1. Al2 O5 Sn1 [Cmcm, orthorhombic]: r2SCANh calculated band gap 5.03 eV